## CuGaBr4 in P-42c
r2SCAN+rVV10 results
mass density: 4.49 g/cm3
formation energy with respect to competing phases: -27 meV atom⁻¹
cohesive energy: 2.94 eV/atom

## LaIrC2 in P41
PBE results
mean atomic volume: 15 Å^3/atom

## Y2TcOs3 in P63/mmc
r2SCAN results
net magnetization: 0.0 μB per atom

## In2HfI6 in P2_1/c
LDA results
mass density: 6.07 g/cm3

## Na2Be5As4 in Imm2
PBE results
calculated VBM–CBM gap: 0.0 eV

## NaMnVO4 in P-3
r2SCAN+U results
net magnetization: 0.0 μB per atom

## MnPtF6 in R-3
HSE06 results
calculated minimum direct energy gap: 3.78 eV
mass density: 5.29 g/cm3
expt.: density = 5.64 g/cm³ (LiSbF6 type, powder)

## K2FeAuBr6 in P-1
r2SCAN+rVV10 results
mass density: 4.66 g/cm3
formation energy with respect to competing phases: 76 meV atom⁻¹
cohesive energy: 3.00 eV/atom

## Zn2TcO4 in Imm2, compare: mixture
BEEF-vdW results
BEEF-vdW formation energy: -1.399 eV/atom
formation energy uncertainty from the BEEF-vdW ensemble: 0.242 eV/atom
uncertainty in the energy above the competing-phase mixture: 20 meV atom⁻¹
ensemble probability of stability against decomposition into its competing phases: 2 %

## K2LiCoH6 in Fm-3m
HSE06 results
net magnetization: 0.0 μB per atom

## Tl3OI in R-3
r2SCAN+rVV10 results
ΔE_f: -0.5 eV/atom

## MnGeAs2 in I-42d
r2SCAN linear response, Monte Carlo results
antiferromagnetic ordering temperature T_N from linear-response exchange parameters: 211 K

## LaTa2Si2C in P4/mmm
r2SCAN results
mean atomic volume: 18 Å^3/atom

## Li3MoO3F3 in R3
r2SCAN results
mass density: 3.62 g/cm3
formation energy with respect to competing phases: 21 meV atom⁻¹
cohesive energy: 4.86 eV/atom

## ordered K0.5Li0.5BO2 in Pmn2_1
HSE06 results
calculated minimum direct energy gap: 6.34 eV
mass density: 2.25 g/cm3
formation energy with respect to competing phases: 47 meV atom⁻¹

## CaZrGeO5 in C2/c
PBE results
net magnetization: 0.0 μB per atom

## BAsO3 in Cc
HSE06 results
calculated minimum direct energy gap: 5.67 eV

## ScRh3Tl2 in P-3m1
r2SCAN results
mean atomic volume: 17 Å^3/atom

## KAgF4 in I4/mcm
PBE results
calculated VBM–CBM gap: 1.8 eV

## Y2CoAl4Si2 in I4/mmm
r2SCAN results
mean atomic volume: 18 Å^3/atom

## Lu5AgSe8 in P-1
HSE06 results
calculated VBM–CBM gap: 1.6 eV

## AgAuBr4 in C2/c
rev-vdW-DF2 results
mass density: 6.34 g/cm3
formation energy with respect to competing phases: 40 meV atom⁻¹

## VIrSi in F-43m
r2SCAN+rVV10 results
calculated minimum direct energy gap: 1.24 eV

## PbSnAsS in P4/nmm
r2SCAN results
net magnetization: 0.0 μB per atom